Task: estimate the DFT (PBEsol) result for CuAlSi2O6 in C2/c.
Answer: electron effective mass 0.66 m_e

Q: What does DFT (PBE) give for α-CdO₄S (under biaxial strain of +3% in the (100) plane, other dimensions fixed) (remark: doubtful)?
A: The hole mass (harmonic mean over directions) is 6.364 m_e.

Task: estimate the GFN1-xTB (tight binding) result for ordered Sn₀.₅Ge₀.₅ in P6₃/mmc, hexagonal (remark: doubtful: it relaxed to a cell whose proportions differ from the given one's by over 8%).
Answer: bulk modulus 98 GPa

Q: What does DFT (PBE) give for the scandium indium aluminum nitride Sc₂InAlN₄ in C2/m, monoclinic (+1.6% [100] uniaxial strain)?
A: The longest distance from In to its first shell of neighbours is 2.323 Å and the mean transverse strain is -0.288 %.

Q: What does r2SCAN meta-GGA give for C₃N₄Ti₇ in I4mm, tetragonal?
A: The volume is 9.8 Å³/atom.

Q: What does PET-OMAD-S (machine-learned potential) give for Ga₂In₂PSb₃ in R3m, rhombohedral?
A: The bulk modulus is 47 GPa.

Task: estimate the MACE-MPA-0 (machine-learned potential) result for AgCuAl in P3m1 (at 9 GPa) (remark: without LO-TO splitting).
Answer: highest zone-center phonon 314 cm-1

Task: estimate the MS2 result for the hafnium zirconium aluminum nitride HfZr₂AlN₄ in Pmm2, orthorhombic.
Answer: density of states within about 0.2 eV of the Fermi level 0.248 states/eV per atom